First-principles data

formula  symmetry  case  method  remark  result
amorphous In2O3 (a-In2O3)  -  O atom (bonded to 4 In; 3.52 Å from the defect) at an O vacancy (charge 0; the missing O was bonded to 4 In; nearest metals In at 2.0 Å, In at 2.0 Å, In at 2.4 Å, In at 2.7 Å and In at 4.0 Å)  r²SCAN  not checked against measurements; a learned potential made the glass; it may ionize in a larger cell; with the core hole its sign may differ  initial-state oxygen 1s core-electron binding energy minus its mean value in the film without defects 0.26 eV; O 1s BE shift (initial state only, same atom, defective minus pristine) -0.11 eV
3-layer stack of BN in Ab Bc Ca stacking  -  sites lettered from the bottom, anions in capitals  r2SCAN+rVV10  not checked against measurements  absolute K-point VBM position (referenced to the vacuum above) -5.854 eV; fraction of the VBM state localized on layer 1 from the bottom 100 %; fraction of the VBM state localized on layer 2 from the bottom 0.00 %; fraction of the VBM state localized on layer 3 from the bottom 0.00 %; M-valley conduction band edge Ec relative to the vacuum level on the upper side -1.000 eV; share of the CBM partial charge density in layer 1 from the bottom 15 %
Tc + Rh system (two neutral atoms in free space)  -  lowest electronic state found, relative to the separate atoms  scalar-relativistic CCSD(T)  not checked against measurements  V(r = 1.1 Å) 111.8 eV; V(r = 1.2 Å) 66.34 eV; V(r = 1.3 Å) 38.56 eV; V(r = 1.4 Å) 21.33 eV; V(r = 1.5 Å) 10.95 eV; V(r = 1.6 Å) 4.841 eV
gas-phase reaction Co(iPr-amd)2 → Co(iPr-amd) + iPr-amd  -  iPr-amd: N,N'-diisopropylacetamidinato  ωB97M-V//PBE0-D3(BJ)  not checked against measurements  bond dissociation enthalpy at 298 K 412.6 kJ mol⁻¹; Gibbs free energy change of the reaction at 298 K and 1 bar 352 kJ mol⁻¹; Gibbs free energy change of the reaction at 500 K and 1 bar 307 kJ mol⁻¹; Gibbs free energy change of the reaction at 700 K and 1 bar 262 kJ mol⁻¹
a free-standing (100) film of 6 cation layers cut from polar orthorhombic (Pca21) HfO2  -  polar axis c, with 1 NH3 taken up on each face per 25 Å² cell  r2SCAN+rVV10  not checked against measurements; sensitive to the arrangement of H  layer-averaged cation Bader charge (cation layer 1, numbered from the side with the higher vacuum level) 2.60 e; layer-averaged cation Bader charge (cation layer 2, numbered from the side with the higher vacuum level) 2.66 e; layer-averaged cation Bader charge (cation layer 3, numbered from the side with the higher vacuum level) 2.66 e; layer-averaged cation Bader charge (cation layer 4, numbered from the side with the higher vacuum level) 2.66 e; layer-averaged cation Bader charge (cation layer 5, numbered from the side with the higher vacuum level) 2.66 e; layer-averaged cation Bader charge (cation layer 6, numbered from the side with the higher vacuum level) 2.59 e
gas-phase reaction of Ir(CH2CHCH2)(CO)2 with NH3 giving the oxidative-addition product IrH(CH2CHCH2)(NH2)(CO)2  -  -  PW6B95-D3(BJ)//ωB97X-D3(BJ)  the same calculation in ωB97M-V missed its lab check on transition metals' reaction enthalpies; a species has a lower, rearranged form  enthalpy change of the reaction at 298 K 56.8 kJ mol⁻¹
gaseous InBrI⁺  -  singlet, cation of: bromoiodoindium  ωB97X-D3(BJ)  -  vibrational zero-point energy 0.044 eV
In impurity at the Σ9 (221)[1-10] symmetric tilt grain boundary in body-centered cubic Mo  -  one solute atom per 0.89 nm²  r²SCAN  not checked against measurements  surface segregation energy from a substitutional site in bulk Mo, solute at its most stable site on either fracture surface (negative if bound) -2.62 eV
Ge dangling bond back-bonded to three Ge atoms near the GeO2/Ge(001) interface  -  1.5 Å into the Ge from interface 2, total charge 0, reaction: Ge-H → H in one of that atom's back bonds  HISS  one path at one site in one model; the bonds that change differ from those named; not checked against measurements  activation energy of the forward reaction 1.26 eV; reverse barrier 0.51 eV; reaction energy (negative = exothermic) 0.75 eV
Al0.67Sc0.33N in the flat-layer P6_3/mmc-type hexagonal structure (planarity imposed), 8.33% of cation sites occupied by Y  -  clamped to the wurtzite phase's (0001) plane at -1% biaxial strain, one quasi-random Al28Sc16Y4N48 cell  DFT-LDA  not checked against measurements  unit-cell dimension a 3.277 Å; unit-cell dimension along the c axis 4.465 Å
dehydrated surface of amorphous SiO2 with strained, exposed silicon sites and free OH groups at 1.4 nm⁻²  -  band of the antisymmetric Hf-Cl stretch of Cl bonded to Hf (2 modes per cell) at the reacting site after the step O-H* + HfCl4 → O-HfCl3* + HCl, 1.5 nm² cell  r2SCAN+rVV10  not checked against measurements; one small patch, and a learned potential made the glass; the product may have lower forms  IR band intensity per simulation cell (electric field along the surface normal) 57 km/mol
baddeleyite (ZrO2)  -  substitutional nitrogen impurity at the oxygen site next to an oxygen vacancy, in its lowest form at each charge  HSE  its two charges lie on unlike sites or axes; not checked against measurements  acceptor level (0/1-) above Ev 4.40 eV; pressure coefficient of ε(0/-1) − EV 7 meV/GPa; pressure derivative of the (0/-1) level depth below the conduction-band minimum -10 meV/GPa
InGaZnO4  P2/m  sodium hopping between interstitial positions, with its cations ordered, path: the lowest for long-range travel along one line, charge +1  HSE  not checked against measurements  migration energy barrier 0.70 eV
exchange reaction TiI4(g) + Al(C2H5)3(g) → Ti(C2H5)I3(g) + Al(C2H5)2I(g)  -  -  ωB97X-D3(BJ)  -  Ti-C bond length in the first product (bond formed by the reaction) 2.01 Å; first-product Mayer bond order for the newly created Ti–C bond 1.17; partial atomic charge (Hirshfeld) on Ti in product 1 0.27 e; length of the new aluminum–iodine bond in the second reaction product 2.47 Å; BO_Mayer(Al–I) of the new bond in product 2 1.15; q(Al) (Hirshfeld, second product) 0.51 e
(OH + H)/Si(100)-(2×1) (one pair per dimer, all OH on one side of the row)  -  C atom (in C5H8O2; bonded to 3 H and C; one of 2 alike) of reacted acetylacetone (enol) (inserted into a surface Si-Si bond), coverage 0.85 per nm²  r2SCAN on r2SCAN+rVV10 geometries  other products may be lower  Bader atomic charge q(C) in the electronic ground state 0.02 e; QTAIM charge of C in the presence of the core hole, including the hole's charge -1.09 e; Bader electrons gained by the adsorbate upon core-hole creation (overestimates the charge transfer) 0.21; initial-state ΔBE(C 1s) range across like atoms (max − min) 0.16 eV
coincidence interface of Ir(111) with O-terminated α-quartz SiO2(0001)  -  matched at 13:4 surface cells, rotated by 13.9°, SiO2 strained by -0.4% and -0.4%  r²SCAN  this method missed its lab check; an idealized interface; the partner has distorted; the bare oxygen-rich face may have a lower form  adhesion work 3.49 J m-2
wurtzite BeO  -  oxygen divacancy, in its lowest form at each charge  r²SCAN  not checked against measurements  lowest principal value of the elastic dipole tensor for q = +2, EF = E_VBM (positive = expansive) 0.7 eV; second-largest principal value of the elastic dipole tensor Pij at q = +2 with the Fermi level at the valence band edge (positive sign for expansion) 1.9 eV; maximum principal elastic dipole, charge +2, EF − E_VBM = 0 (positive for expansion) 11.9 eV
tetragonal (P42/nmc) Hf0.5Zr0.5O2 doped with 6.25 at.% Si (cation basis)  -  clamped to the polar phase's (001) plane at 0% biaxial strain, in its own lowest orientation, one quasi-random Hf15Zr15Si2O64 cell  r2SCAN+rVV10  the tetragonal cell is distorted, and is tetragonal only on average  average Born effective charge of Si 3.92 e; average Born effective charge of Hf 5.21 e; average Born effective charge of Zr 5.29 e; average Born effective charge of O -2.59 e
W5Si3  I4/mcm  (111) top surface, current along [10-1], single crystal with fully diffuse surfaces  r2SCAN + a Boltzmann size-effect model  not checked against measurements; its bulk resistivity comes from a calculation that missed its lab check  295 K resistivity of a square nanowire, 5 nm × 5 nm cross-section 80.7 μΩ cm; 295 K resistivity of a square nanowire, 10 nm × 10 nm cross-section 62.9 μΩ cm; 295 K resistivity of a square nanowire, 20 nm × 20 nm cross-section 54.4 μΩ cm
amorphous In-Ga-Zn oxide (In:Ga:Zn = 1:2:1)  -  O atom (bonded to 1 In, 1 Ga and 1 Zn; 3.84 Å from the defect) at interstitial H (charge -1; as a hydroxyl; nearest metals Ga at 2.5 Å, Ga at 2.6 Å, Ga at 2.9 Å, Ga at 3.0 Å and Zn at 3.2 Å)  HSE06 on r2SCAN geometries  such values missed their lab check; a learned potential made the glass; metals trap two of the electrons, and in HSE06 such forms are almost never as stable as charge +1  ¹⁷O NMR quadrupolar coupling parameter C_Q 4.90 MHz
B + Nb system (two neutral atoms in free space)  -  lowest electronic state found, spin-unrestricted  scalar-relativistic LDA  unlike r2SCAN's  number of unpaired electrons (nα − nβ) at r = 0.7 Å 2; number of unpaired electrons (nα − nβ) at r = 0.8 Å 2; number of unpaired electrons (nα − nβ) at r = 0.9 Å 2; number of unpaired electrons (nα − nβ) at r = 1.3 Å 0.00; number of unpaired electrons (nα − nβ) at r = 1.4 Å 0.00; number of unpaired electrons (nα − nβ) at r = 1.5 Å 0.00
an antiparallel bilayer of Bi2Se3 on InSe in AbbA CbAcB stacking  -  sites lettered from the bottom, anions in capitals, strained to a common lattice  DFT-LDA  not checked against measurements  VBM relative to the vacuum level above -5.673 eV; conduction band edge with respect to the vacuum level above the slab -5.091 eV
the aqueous cleavage of the Si-N bond of Si(NHSiH3)2(NH2)-NHSiH3 (a cluster model of silicon nitride) by acid hydrolysis with H3O⁺  -  3 further explicit waters, etchant at 1 mol/L, associative path  r2SCAN-D4/SMD//B3LYP-D4  this method missed its lab check  ΔGPC relative to isolated reactants (T = 25 °C) -63.0 kJ mol⁻¹
gaseous FeH  -  name: iron monohydride  binary-encounter-Bethe (BEB) theory on Hartree-Fock orbitals with an ωB97M-V threshold  not checked against measurements; Hartree-Fock's electronic state may differ from DFT's  total ionization cross section at an incident electron energy of 50 eV 4.31 Å²; total ionization cross section at an incident electron energy of 70 eV 4.28 Å²; total ionization cross section at an incident electron energy of 100 eV 4.04 Å²; total ionization cross section at an incident electron energy of 200 eV 3.26 Å²; total ionization cross section at an incident electron energy of 500 eV 2.05 Å²; total ionization cross section at an incident electron energy of 1000 eV 1.30 Å²
gaseous AlMe2Et  -  -  PBE0-D3(BJ)  -  shortest center-to-ligand Al-C distance 1.958 Å; largest Al-C separation between central Al and a ligand C 1.965 Å; IAO partial charge of the central Al atom 1.17 e; net atomic charge of the central aluminum atom by Bader partitioning 2.29 e
Br⁻ production by DEA to gas-phase ScBr3 with ScBr2 as the neutral fragment  -  -  CCSD(T)//ωB97X-D3(BJ)  not checked against measurements  thermochemical reaction threshold ΔE(0 K) 1.42 eV
vapor-phase conversion of RhCl3 and SiH3 into RhCl2 and SiH3Cl by an abstraction mechanism  -  -  PW6B95-D3(BJ)//ωB97X-D3(BJ)  the same calculation in ωB97M-V missed its lab check on activation energies; a ground state's spin is unsure  enthalpy of activation at 298 K (doublet pathway, from separated reactants) -240.2 kJ mol⁻¹
amorphous indium zinc oxide (1:1 In:Zn) with one O replaced by N  -  at an O site originally bonded to In at 2.08 Å, In at 2.09 Å, In at 2.26 Å, In at 2.33 Å  r²SCAN  a learned potential made the glass; not checked against measurements, and a related check on crystals missed; a single hole may be bound too weakly; one site in one model; includes a lasting rearrangement of the glass  acceptor level (0/1-) below Ec 0.43 eV; acceptor level (0/1-) above Ev 0.48 eV
(In, Ta) co-doped anatase TiO2 (2 In_Ti + 2 Ta_Ti in 8 f.u.)  -  lowest arrangement found, stress-free, space group P-1  DD-PBE0 on r2SCAN+rVV10 geometries  not checked against measurements  computed band gap 3.98 eV
shorted parallel-plate capacitor made of (0001)-oriented WZ Al0.67Sc0.33N and (111)-oriented, tantalum-terminated TaN electrodes  -  8 cation planes thick, ordered alloy with zigzag chains of the rarer cation, rock-salt TaN strained to fit the film, abrupt single-domain model  HSE06 band edges on the r2SCAN+rVV10 line-up  this method missed its lab check; the electrode is strained by up to 5.4%; a band edge is near the Fermi level in r2SCAN+rVV10, so carriers may spill into the film  conduction-band offset from the electrode Fermi level (P away from the interface) 1.14 eV; n-type Schottky barrier with polarisation pointing towards the interface 0.41 eV; hole SBH at the interface on the tail side of the polarization vector 2.85 eV; hole barrier height for polarization directed toward the interface 3.58 eV
gas-phase unimolecular decomposition of the CClBr cation to CCl + Br⁺  -  -  ωB97M-V//ωB97X-D3(BJ)  not checked against measurements  0 K dissociation energy 5.30 eV
hydroxylated α-Al2O3(0001), with 15.3 bridging OH per nm²  -  band of the O-H stretch of hydrogen-bonded OH bonded to two Al (2 modes per cell) at the reacting site before the step O-H* + Hf(MeCp)2Me(OMe) → O-Hf(MeCp)2(OMe)* + CH4, 1.4 nm² cell  r2SCAN+rVV10  -  mean bond distance of the stretching bonds 0.973 Å; axial component of the bond's Cartesian interatomic force constant 43.7 eV/Å²; hydrogen-bonded H···O separation 2.08 Å